We ran a mean-field microkinetic model on optB88-vdW//rev-vdW-DF2 (worse than guessing on published processes) on thermal ALD of Ir on Ir(111) using CpIr(C2H4)2 and H2O2 (doses: 10 Pa for 2 s then 100 Pa for 10 s, with 5 s purges) (remark: this model missed its lab check; the model has no sink for the precursor's carbon, so any that stays limits growth; self-limited growth; the outcome rests on a by-product's vapour pressure, which is very unsure) and found that its net areal density of Ir atoms added per cycle at 400 °C is 0.71 atoms/nm².